* body-centered cubic Nb, diffusion of the Mg_Nb-V_Nb complex, path: the lowest for long-range travel: GGA-PBEsol (remark: this method makes the host too soft in shear; a rival form or path lies close; this method missed its lab check) minimum ∂Em/∂ε_biax over orientations, (110) plane, tensile strain positive -77 meV/%, biaxial strain sensitivity of the activation energy for migration, (110) plane, tension positive, signed maximum over orientations 56 meV/%, lowest (signed) strain coefficient of the migration energy among orientations, under uniaxial tension along [100] -12 meV/%, upper limit over orientations of the slope of hopping barrier versus tensile strain, uniaxial loading along [100] 7 meV/%